Simulation summary

InGa₄AsN₃Sb (Cm, #8) / HSE06 (remark: doubtful: it includes the strain energy of another functional's geometry) / alloy formation enthalpy from the Cm parent compounds InGa₄As₄Sb and InGa₄N₄Sb: 109.2 meV per atom
Al₃B₂As₅ (R3m, #160), (10-10) plane strained biaxially by +2.4%, remaining dimensions unchanged / PET-OMat-S (machine-learned potential) / energy difference ΔE with respect to the unstrained lattice: 13.64 meV per atom / avg. in-plane stress (+ = tension): 4.407 GPa
ordered CdS₀.₅Te₀.₅ (P3m1, #156) / HSE06 / computed minimum direct band gap: 0.893 eV
SrAg₂Te₂ (I4/mmm, #139) / PET-OMAD-S+D3(BJ) (machine-learned potential) / compression modulus: 62 GPa